DFT results

At the r2SCAN+U level, WVAlO₆ in P3̄1c shows a shortest Al–O distance of 1.90 Å, a shortest W–O distance of 1.92 Å and a shortest V–O distance of 2.05 Å.